PtNiCaO4 (No. 74) by r²SCAN+U -> energy above hull 66 meV/atom, density 6.82 g/cm³, formation energy with spin-orbit coupling -1.644 eV/atom
TcFr2Br6 (No. 225) by r²SCAN+rVV10 shifted to the HSE06 gap -> refractive index at long wavelengths 2.03, electronic permittivity 4.14, refractive index at 589 nm 2.16, Abbe number 8.5, onset of direct absorption at 1 per μm 2.98 eV, calculated onset above band gap 0.19 eV
Ag2PtLa8 (No. 12) by r²SCAN -> nearest neighbours (La–Ag) 3.04 Å, nearest neighbours (La–Pt) 3.07 Å
Al2PtIrNi2Ti2 (No. 115) by r²SCAN -> nearest neighbours (Ti–Ir) 2.60 Å, nearest neighbours (Ti–Ni) 2.60 Å, nearest neighbours (Ni–Al) 2.61 Å, nearest neighbours (Pt–Al) 2.62 Å
Nb5Ge2As (No. 140) by r²SCAN -> states at the Fermi level per eV per atom of its element (Nb 4d) 0.73, states at the Fermi level per eV per atom of its element (Ge 4s) 0.006, states at the Fermi level per eV per atom of its element (Ge 4p) 0.11, states at the Fermi level per eV per atom of its element (As 4s) 0.012, states at the Fermi level per eV per atom of its element (As 4p) 0.073
SrAl4O7 (C2/c) by r²SCAN -> bulk modulus 114 GPa
ZnIrRhSc (No. 216) by r²SCAN -> energy of formation -0.74 eV per atom
VY2CaO6 (No. 1) by r²SCAN+U -> elastic constant (C11) 263 GPa, elastic constant (C12) 135 GPa, elastic constant (C13) 84.0 GPa, elastic constant (C22) 251 GPa, elastic constant (C23) 82.1 GPa, elastic constant (C33) 160 GPa